Simulation summary

formula & system & method & remark & result \\
\hline
Mo(CH2CHCH2)Cp(CO)2 adsorbed on Mo(110) precovered with 9.1 NH per nm² & 1.75 nm² cell & r2SCAN+rVV10//rev-vdW-DF2 & the same calculation in rev-vdW-DF2 missed its lab check on clean surfaces; the layer has a lower arrangement that the search missed & energy of adsorption (negative = exothermic) -3.59 eV \\
SiCl₂F₂ adsorbed on Ru/Si-terminated CsCl-type RuSi(110) precovered with 12.3 F per nm² & 0.97 nm² cell & optB88-vdW//rev-vdW-DF2 & the same calculation in rev-vdW-DF2 missed its lab check on clean surfaces; the surface itself rearranges; the layer rearranges into a lower form than its reference; the layer has a lower arrangement that the search missed; may include a further rebuilding of the surface & energy of adsorption (negative = exothermic) -0.63 eV; weakening of adsorption relative to the clean surface (positive if weaker) -0.21 eV \\
CoCp2 adsorbed on chlorinated rutile TiO2(110), with 2.6 terminal Cl and 2.6 bridging Cl per nm² & coverage 0.87 per nm², intact & r2SCAN+rVV10 & not checked against measurements; a self-trapped state could be lower; the gap nearly closes, so it's sensitive to the cell and method; depends on the slab's thickness & adsorption energy, defined as E(adsorbate/surface) − E(surface) − E(free adsorbate) -2.19 eV \\
Al(CH3)2Cl adsorbed on Al-terminated Al3Ti(110) precovered with 17.9 Ti per nm² & 1.4 nm² cell & rev-vdW-DF2 & this method missed its lab check on clean surfaces; the program warned about an electronic state; an adsorbate has partly split; an adsorbed state may be short-lived; it may split as it lands & energy of adsorption (negative = exothermic) -3.78 eV \\